Computed values

Compound, Symmetry, Case, Method, Nearest-neighbor Ge–Se distance (4 Se atoms) [Å], Stretching force constant between germanium and each of its 4 nearest selenium atoms [eV/Å²]
zinc-blende ZnSe, F-43m, "Ge on Zn's site, charge +2", r²SCAN, 2.41, 6.4